[r2SCAN] BaSrRh4Sn2 (P-6m2): DOS(E_F) = 0.60 per eV per atom
[r²SCAN+U] Ba₂MnSbO₆ (I4/mmm, No. 139): shear modulus of elasticity = 87.3 GPa, Young modulus = 215 GPa, Poisson's coefficient ν = 0.23, density = 6.74 g/cm3, K = 128 GPa, universal anisotropy factor A_U = 0.47
[r²SCAN+rVV10] C19H17Cl2PPd (P-1): electron band mass = 7.40 m_e
[r2SCAN] Ba2AlGe3 (Pmm2): interband ε_2 at 3 eV = 10, interband ε_2 at 5 eV = 6.9
[r²SCAN+rVV10] Sr₆SbP₂I₃ (C2/m, No. 12), 121Sb Mössbauer parameters: isomer shift (IS) at the Sb site relative to InSb = 1.55 mm/s, Sb quadrupole interaction eQV_zz = -2.20 mm/s, EFG tensor eigenvalue V_zz for Sb = 5.03 ×10²¹ V/m², EFG asymmetry (Sb) = 0.02
[r²SCAN+U] Fe3BO6 (Pnma): density of states effective mass for electrons = 9.9 m_e, effective density of states in the conduction band at 300 K = 7.9e+20 cm⁻³, energy separation to the next conduction band of the same spin = 0.01 eV, effective hole mass = 1.6 m_e, density-of-states mass m_d* for holes = 1.6 m_e, effective density of states for holes at T = 300 K = 4.9e+19 cm⁻³
[r2SCAN] MoRhPt2 (I-4m2): ħω_p = 5.30 eV, Fermi velocity v_F (rms) = 4.19 ×10⁵ m/s, resistivity–mean free path product (ρλ) = 8.06 ×10⁻¹⁶ Ω m², minimum plasma frequency = 4.90 eV, largest intraband plasma frequency = 5.48 eV, ρλ along the most favorable axis = 7.59 ×10⁻¹⁶ Ω m²
[r2SCAN] ScZr₂Se (Cmcm, No. 63): partial DOS of Sc 3d states at E_F per eV and Sc atom = 0.60, partial DOS of Zr 4d states at E_F per eV and Zr atom = 0.65, partial DOS of Se 4p states at E_F per eV and Se atom = 0.056
[r²SCAN+rVV10] Fr₂Rb₂CdSb₂ (R-3m, No. 166): mean atomic volume = 52.9 Å³/atom
[r²SCAN+rVV10] Au₃SbTe (R3m, No. 160): R at λ = 450 nm = 42 %, R at λ = 550 nm = 47 %, R at λ = 633 nm = 46 %, R at λ = 650 nm = 45 %
[r2SCAN] Pd₆BAs₂ (P2₁/c, No. 14): worst-axis ρ_0λ = 23.5 ×10⁻¹⁶ Ω m²
[r²SCAN+U] Cu₂MgMn₄(PO₄)₆ (P1, No. 1): EFG tensor eigenvalue V_zz for Mg = -2.10 ×10²¹ V/m², EFG asymmetry (Mg) = 0.25, Mg NQCC (absolute value) = 10.1 MHz, highest Mg NQR frequency = 3.00 MHz
[r2SCAN] 2H-CuGaO2 (P63/mmc): valence-band separation E_v1 − E_v2 = 0.00 eV
[r²SCAN+rVV10 shifted to the HSE06 gap] GdTeAt (Pmmn, No. 59): calculated absorption onset energy minus bandgap = 0.36 eV, direct absorption onset at α = 10 μm⁻¹ = 2.65 eV, absorption coefficient at 589 nm from direct transitions = 0.00 per μm, ideal solar conversion efficiency of a 0.5 micron thick PV cell without phonon-assisted absorption = 12.4 %
[r2SCAN] Ti2PdZn3 (Cmmm): mean atomic volume = 14.9 Å³/atom
[r²SCAN+rVV10] C₈H₄Cl₂S₈ (C2/m, No. 12): per-atom electron population of the occupied C(2p) states = 3.0, per-atom electron population of the occupied H(1s) states = 0.6, H 1s-band center vs. E_F (occupied states) = -6.67 eV, per-atom electron population of the occupied S(3p) states = 3.8, per-atom electron population of the occupied Cl(3p) states = 5.6, Cl 3p-band center vs. E_F (occupied states) = -1.48 eV
[GW (G0W0@r²SCAN)] lithium indium diphosphate (P2₁, No. 4): calculated minimum vertical gap between the valence and conduction bands = 7.87 eV, quasiparticle renormalization factor Z at the VBM = 0.81, Z factor at the conduction band edge = 0.86, calculated E_g (with SOC) = 7.78 eV, calculated smallest direct gap including spin–orbit coupling (SOC) = 7.87 eV
[r²SCAN shifted to the HSE06 gap] Tl₂CdZnF₆ (P4/mmm, No. 123): static refractive index n(0) = 1.78, electronic dielectric constant = 3.18, n at 589 nm = 1.82, long-wavelength Δn = 0.003, Δn at 589 nm = 0.004, Abbe coefficient = 34
[r²SCAN+rVV10] C₁₂H₈ClNO₂S₂ (P-1, No. 2): per-atom electron population of the occupied N(2p) states = 1.8, centre of gravity of the occupied N 2p states with respect to the top of the valence band = -8.54 eV, per-atom electron population of the occupied S(3p) states = 3.8, centre of gravity of the occupied S 3p states with respect to the top of the valence band = -3.25 eV, per-atom electron population of the occupied Cl(3p) states = 5.1, centre of gravity of the occupied Cl 3p states with respect to the top of the valence band = -3.45 eV
[r2SCAN] EuHg2In (Fm-3m): per-atom electron population of the occupied Eu(5d) states = 2.2, Eu 5d-band center vs. E_F (occupied states) = -3.12 eV, per-atom electron population of the occupied Eu(4f) states = 6.9, Eu 4f-band center vs. E_F (occupied states) = -0.51 eV, per-atom electron population of the occupied Hg(5d) states = 9.9, Hg 5d-band center vs. E_F (occupied states) = -7.73 eV
[r²SCAN+rVV10] CsGdTe4 (P4/nbm): linear pressure coefficient of E_g = -26.2 meV/GPa, calculated volumetric deformation potential of the energy gap = 0.77 eV, calculated V(∂E_g^dir/∂V) = 1.55 eV, logarithmic volume derivative of the magnetic moment = 0.01, K = 29.2 GPa
[r2SCAN] SrMg₂Ni₂ (I4/mmm, No. 139): heat of formation = -0.01 eV atom⁻¹
[r2SCAN] barium selenite (P2₁/m, No. 11): EFG tensor eigenvalue V_zz for Ba = -6.41 ×10²¹ V/m², EFG asymmetry (Ba) = 0.07, Ba NQCC (absolute value) = 36.6 MHz, highest Ba NQR frequency = 18.3 MHz, EFG tensor eigenvalue V_zz for Se = -34.5 ×10²¹ V/m², EFG asymmetry (Se) = 0.03
[r²SCAN+rVV10] SrMgBiF (P4/nmm, No. 129): heat of formation = -2.06 eV atom⁻¹